First-principles data

| compound | space group | system | method | valence band maximum below the vacuum level [eV] |
|---|---|---|---|---|
| Li₄OI₂ | I4/mmm | freestanding sheet, number of layers: 1 | PBEsol+D3(BJ) | 6.02 |